DFT results

Fe2RuB3 [R32, No. 155] by r²SCAN => bulk modulus K 308 GPa
YPd2Sn2 [I4/mmm] by PET-MAD-S 1.6 (machine-learned potential) => bulk modulus K 95 GPa
La2YIn3Se6 [C2/m, No. 12] by SevenNet-0 (machine-learned potential) => bulk modulus K 32 GPa
Be3CdCu3S7 [R3m] by PET-OMAD-S (machine-learned potential) => bulk modulus K 84 GPa